Computed values

crystal  symmetry  system  functional  remark  result
BPd4Pt2  Fddd  neutral missing Pt atom, 28-atom supercell  GGA-PBEsol  -  density of states within about 0.4 eV of the Fermi level 0.937 states/eV per atom
BaAg3Sb2  P-1  -  BEEF-vdW  -  density of states within about 0.4 eV of the Fermi level 0.241 states/eV per atom
Ti3Co5  Pbam  -  r2SCAN meta-GGA  -  density of states within about 0.4 eV of the Fermi level 0.683 states/eV per atom; spin polarisation near the Fermi level -6.51 %; largest spin moment on one atom 1.521 μB
Ag2Al3Sr  P6/mmm  Cu atom occupying an Ag lattice site, substitution level 1/12  HSEsol  -  density of states within about 0.4 eV of the Fermi level 0.229 states/eV per atom
YHf5In8  Cmmm  close pair  MS-PBEl  -  density of states within about 0.4 eV of the Fermi level 0.640 states/eV per atom
HfN3TiZr  P-6m2  Ta atom occupying a Hf lattice site (site 1 of 2), substitution level 1/8  GGA-PBEsol  -  density of states within about 0.4 eV of the Fermi level 0.295 states/eV per atom
IrCuAl2  Cmme  Si substituting for Al (12-fold site), 1 in 24  r2SCAN meta-GGA  -  density of states within about 0.4 eV of the Fermi level 0.133 states/eV per atom
Pt4SbSrZn  P-1  neutral missing Pt atom (4-fold site), 42-atom supercell  GGA-PBEsol  -  density of states within about 0.4 eV of the Fermi level 0.315 states/eV per atom
AlB2-type B2Mn  -  Sn atom occupying a Mn lattice site, substitution level 1/8  LAK  -  density of states within about 0.4 eV of the Fermi level 0.216 states/eV per atom; spin polarisation near the Fermi level -16.85 %; net spin moment of the cell 2.343 μB; largest spin moment on one atom 3.706 μB
CuSb3Zr5  P63/mcm  -  HSE06 hybrid DFT  -  density of states within about 0.4 eV of the Fermi level 0.457 states/eV per atom
La2Ir4AlSn3  P-4m2  neutral La vacancy, 30-atom cell  vdW-DF-C09  -  density of states within about 0.4 eV of the Fermi level 0.606 states/eV per atom
HfScZr2  P4/mmm  neutral missing Sc atom, 32-atom supercell  vdW-DF-cx  -  density of states within about 0.4 eV of the Fermi level 1.451 states/eV per atom
MoRu6W  P-3m1  -  HSEsol  -  density of states within about 0.4 eV of the Fermi level 0.800 states/eV per atom
IrSn  P-3m1  -  optB88-vdW  -  density of states within about 0.4 eV of the Fermi level 0.441 states/eV per atom
CuNi  R-3m  neutral H interstitial, 36-atom supercell  GGA-PBEsol  -  density of states within about 0.4 eV of the Fermi level 1.045 states/eV per atom; spin polarisation near the Fermi level -33.29 %; net spin moment of the cell 6.293 μB; largest spin moment on one atom 0.414 μB
Au12CuIn3  P4/mmm  neutral In-on-Au antisite (site 1 of 5), 32-atom supercell  HSE06 hybrid DFT  doubtful  density of states within about 0.4 eV of the Fermi level 0.295 states/eV per atom